Simulation summary

DFT (r2SCAN) predicts that tetragonal hafnium copper silicide (HfCuSi2) (space group P4/nmm) has a clean-limit coherence length (r2SCAN) of 2453 nm, a clean-limit London penetration depth (r2SCAN) of 51 nm, a λ_ep⟨(ħω)²⟩ with the r²SCAN functional of 300 meV² and a logarithmically averaged phonon energy ħω_log of 22.9 meV. DFT (r2SCAN) gives cubic lithium tin selenide (LiSn4Se8) (space group F-43m) a clean-limit coherence length (r2SCAN) of 883 nm, a clean-limit London penetration depth (r2SCAN) of 90 nm, a λ_ep⟨(ħω)²⟩ with the r²SCAN functional of 98 meV² and a logarithmic average phonon frequency ω_log in r2SCAN of 12.4 meV.